Simulation summary

We ran DFT (r2SCAN) on MnCu3As2 in Pmma and found that its formation enthalpy is -0.1 eV atom⁻¹.
When A15 Ta is calculated with r2SCAN+rVV10, the formation enthalpy is 0.0 eV atom⁻¹.
We ran r2SCAN+rVV10 on monoclinic BiGeTe3 in C2/m and found that its formation enthalpy is -0.2 eV atom⁻¹.
We ran r2SCAN+rVV10 on cubic Fe in Im-3m (treated as non-magnetic) and found that its formation enthalpy is 1.0 eV atom⁻¹.
We ran hybrid DFT (HSE06) on monoclinic Li2HgZnGa2S6 in C2 and found that its formation enthalpy is -1.0 eV atom⁻¹.
We ran r2SCAN+rVV10 on SrCd2As6O18 in R-3m and found that its formation enthalpy is -1.6 eV atom⁻¹.
When trigonal MgGeTeO6 in P-31c is calculated with r2SCAN+rVV10, the formation enthalpy is -1.9 eV atom⁻¹.
We ran DFT (r2SCAN) on trigonal YGeTe3 in P-31c and found that its formation enthalpy is -0.9 eV atom⁻¹.
We ran DFT (r2SCAN) on rhombohedral YFe3 in R-3m and found that its formation enthalpy is 0.0 eV atom⁻¹.
When monoclinic K2CaSnO4 in C2/m is calculated with hybrid DFT (HSE06), the formation enthalpy is -2.0 eV atom⁻¹.
We ran DFT (r2SCAN) on monoclinic NaSr2CoN3 in P21/m and found that its formation enthalpy is -0.5 eV atom⁻¹.
We ran r2SCAN+rVV10 on KCu3Ge4Si3S12 in P-43n and found that its formation enthalpy is -0.6 eV atom⁻¹.
When AcBO3 in Pnma is calculated with DFT (r2SCAN), the formation enthalpy is -3.4 eV atom⁻¹.
When alpha-RhBi2 is calculated with r2SCAN+rVV10, the formation enthalpy is -0.2 eV atom⁻¹.
When rhombohedral Bi4Sb3Cl21 in R3 is calculated with r2SCAN+rVV10, the formation enthalpy is -1.1 eV atom⁻¹.
When orthorhombic Cr2O5 in Pnma is calculated with r2SCAN+U, the formation enthalpy is -1.7 eV atom⁻¹.
When luzonite Cu3AsS4 is calculated with HSE06+D3, the formation enthalpy is -0.3 eV atom⁻¹. As measured, Cu3AsS4 (phase not stated) has a formation enthalpy of -172.2 kJ/mol (298 K, EMF).
We ran DFT (r2SCAN) on orthorhombic Tl3Ni6S8 in Amm2 and found that its formation enthalpy is -0.5 eV atom⁻¹.
When In7Te10 in R32 is calculated with HSE06+D3, the formation enthalpy is -0.4 eV atom⁻¹.
When tetragonal Cs2Ba3Mo3Re2O20 in I41/a is calculated with DFT (r2SCAN), the formation enthalpy is -2.5 eV atom⁻¹.
When cubic InAs in F-43m is calculated with r2SCAN+rVV10, the formation enthalpy is -0.4 eV atom⁻¹. In experiments on it, the formation enthalpy is -56.8 kJ/mol (298 K).
We ran r2SCAN+U on monoclinic Na4Cr5O10 in C2/m and found that its formation enthalpy is -2.2 eV atom⁻¹.
We ran r2SCAN+rVV10 on trigonal TaHS2 in P3m1 and found that its formation enthalpy is -0.5 eV atom⁻¹.
We ran DFT (r2SCAN) on trigonal Ga3GeS4 in P3m1 and found that its formation enthalpy is -0.5 eV atom⁻¹.